DFT results

With optB88-vdW//rev-vdW-DF2, we obtain for the bond-breaking step RuO3* → RuO2* + O* on iodine-precovered ruthenium (0001), 5.9 I nm⁻² (1.02 nm² cell) (remark: this method puts whole depositions too far uphill) a reaction energy relative to isolated adsorbed species, without coadsorbate interactions of -1.13 eV.

Calculations on the reaction Si2H6 → SiH3* + SiH3* on buckled-dimer p(2×2) phase of the clean Si0.5Ge0.5 (100) face (1.22 nm² cell) with HSE06-D3(BJ)//r²SCAN+rVV10 (remark: not checked against measurements; one random arrangement of the alloy) yield an energy of the adsorbed products relative to the separated reactants of -2.36 eV.

Calculations on the reaction Ti(N(CH3)2)Cl2* → Ti(N(CH3)2)Cl* + Cl* on Si-terminated C54-TiSi2(111) with r²SCAN+rVV10//rev-vdW-DF2 (remark: this method puts whole depositions too far uphill) yield a reaction energy relative to isolated adsorbed species, without coadsorbate interactions of 0.30 eV.

With rev-vdW-DF2, we obtain for the reaction CH3CHCHC* → CH2CHCHC* + H* on Al-terminated RuAl(100) (remark: not checked against measurements) a reaction energy relative to isolated adsorbed species, without coadsorbate interactions of 0.32 eV.

Calculations on the reaction Al(C2H5)2I* → Al(C2H5)2* + I* on Al-terminated Al3Ti(110) with RPBE//rev-vdW-DF2 (remark: this method puts whole depositions too far uphill) yield a reaction energy relative to isolated adsorbed species, without coadsorbate interactions of -0.25 eV.

With RPBE//r²SCAN+rVV10, we obtain for the etch step *NH + HBr(g) → Br (held as an anion, near the surface but with no covalent bond to it) + *NH-H (HBr splitting its H-Br bond) on GaN(10-10) with each topmost Ga capped by one OH and each topmost N by one H (0.99 nm² cell) (remark: not checked against measurements; other bonds change too) an energy change on forming the product from the separated reactants of -0.36 eV.

Calculations on the reaction O-H* + Hf(NMe2)4 → O-Hf(NMe2)3* + HNMe2 (Hf(NMe2)4 = tetrakis(dimethylamido)hafnium) at a full inhibitor layer of butanethiol (bound by BuSH + OH* → C4H9S* + H2O; 3.1 per nm²), less one molecule per cell, on amorphous Ta2O5 surface with an OH density of 4.7 nm⁻² (1.27 nm² cell) with ωB97M-V//r²SCAN+rVV10 (remark: not checked against measurements; one patch of a glass that a learned potential made; other bonds change too; the slab has a lower form) yield an energy of the adsorbed products relative to the separated reactants of -3.89 eV and an E(separated products) − E(separated reactants) of -1.81 eV.

Calculations on the reaction O-H* + Ru(EtCp)2 → O-Ru(EtCp)* + EtCpH (Ru(EtCp)2 = bis(ethylcyclopentadienyl)ruthenium) at a full inhibitor layer of butanethiol (bound by BuSH + OH* → C4H9S* + H2O; 2.7 per nm²) on amorphous TiO2 surface with an OH density of 4.1 nm⁻² (1.46 nm² cell) with rev-vdW-DF2//r²SCAN+rVV10 (remark: not checked against measurements; one patch of a glass that a learned potential made) yield an energy of the adsorbed products relative to the separated reactants of 0.83 eV.

Calculations on the reaction O-H* + O-MoO2Cl* → (O)2MoO2* + HCl (later ligand exchange; following O-H* + MoO2Cl2 → O-MoO2Cl* + HCl; the grafted Mo is bonded to two O and one OH of the surface) on hydroxylated m-HfO2(001), OH_br density = 7.6 nm⁻² (br = bridging) (1.06 nm² cell) with RPBE//r²SCAN+rVV10 (remark: not checked against measurements) yield an energy change of reaction, final state = separated products of 0.95 eV and a ΔE_rxn (separated products, best site found) of 0.68 eV.

With optB88-vdW//rev-vdW-DF2, we obtain for SiCl2OH(ads) → SiClOH(ads) + Cl(ads) on tetragonal MoSi2(110) (Mo/Si termination) (remark: not checked against measurements) a reaction energy relative to isolated adsorbed species, without coadsorbate interactions of -0.10 eV.

Calculations on HCN* → CH* + N* on Al/Co-terminated CoAl(110) with r²SCAN+rVV10//rev-vdW-DF2 (remark: not checked against measurements; the slab's lower magnetic state isn't used) yield a reaction energy relative to isolated adsorbed species, without coadsorbate interactions of 0.00 eV.

With r²SCAN+rVV10, we obtain for the reaction MoOCl4 → MoCl4* + O* on bare Mo(110) (1.12 nm² cell) (remark: not checked against measurements) a reaction energy to the adsorbed products relative to the separated reactants (annealed surface) of -8.04 eV.

With r²SCAN+rVV10, we obtain for the reaction 2 P (top layer) → P2(g) + a dimer vacancy (desorption of a group V dimer) at the two atoms of one dimer (bare P and bare P) on clean Si(001)-2×1 (2.36 nm² cell) (remark: not checked against measurements; its electronic state is in doubt) an energy change of reaction, final state = separated products of 5.07 eV.

Calculations on the reaction HfCp(NMe2)3 → Hf(C5H5)(NMe2)2* + NMe2* (HfCp(NMe2)3 = (cyclopentadienyl)tris(dimethylamido)hafnium) at a full inhibitor layer of hexafluoroacetylacetone (enol) (bound by Hhfac → C5HO2F6* + ½ H2; 2.7 per nm²), less one molecule per cell, on bare copper(111) (1.48 nm² cell) with rev-vdW-DF2//r²SCAN+rVV10 (remark: not checked against measurements; the inhibitors move aside, over an unknown barrier) yield an energy of the adsorbed products relative to the separated reactants of 0.34 eV.

Calculations on the reaction CHCHC* → CHC* + CH* on Si-terminated TiSi(210) (axes b < c < a) with r²SCAN+rVV10//rev-vdW-DF2 (remark: not checked against measurements) yield a reaction energy relative to isolated adsorbed species, without coadsorbate interactions of 0.58 eV.

Calculations on the reaction AlF3* → AlF2* + F* on Al/Rh-terminated RhAl(110) with r²SCAN+rVV10//rev-vdW-DF2 (remark: this method puts whole depositions too far uphill) yield a reaction energy relative to isolated adsorbed species, without coadsorbate interactions of 0.64 eV.